Simulation summary

BeCdSn2Bi4 (space group I-4); LDA; electronic DOS in a window of about ±0.2 eV centered on the Fermi energy 0.120 states/eV per atom
Ge2S3Te (space group Pm); r2SCAN+D3(BJ); Ge-site bond distance averaged over the first neighbor shell 2.453 Å